At the HSE level, Pt at a substitutional site in cubic diamond (C) (charge +1, spin 1/2, about C3v symmetry, nucleus: C with 3 C at 1.49 to 1.52 Å and 1 Pt at 1.86 Å, 3.12 Å from the atom with the most spin, mean of 3 alike) shows a principal ¹³C hyperfine value (smallest in size) of -1.71 MHz, a principal ¹³C hyperfine value (middle in size) of -2.42 MHz, a principal ¹³C hyperfine value (largest in size) of 10.6 MHz and a core-polarization part of the isotropic ¹³C hyperfine coupling of -4.11 MHz.